Computed values

the reaction SiH2Cl2* → SiHCl2* + H* on Si-terminated Mo3Si(110) precovered with 3.0 CO per nm², 1.35 nm² cell by harmonic transition-state theory on RPBE//rev-vdW-DF2 (remark: an adsorbed state may be short-lived; it may split as it lands) → log₁₀ of the forward rate constant kf (s⁻¹) at 200 °C 11.1, log₁₀ of the forward rate constant kf (s⁻¹) at 300 °C 11.5, log₁₀ of the forward rate constant kf (s⁻¹) at 400 °C 11.8